First-principles data

BaSr2Ga4O9 (space group R32, rhombohedral) was studied in DFT (PBEsol), where its electron effective mass m* equals 0.25 m_0.
Within DFT (PBEsol), Li2ReBr4Cl2 (space group P-1, triclinic) (remark: not the ground state; doubtful) is found to have an electron effective mass m* of 1.70 m_0.